DFT results

Calculations on ordered Sn$_{0.25}$Ge$_{0.75}$Te (space group R3m) with r2SCAN with spin-orbit coupling yield an energy gap at the r²SCAN level with spin–orbit interaction of 0.11 eV.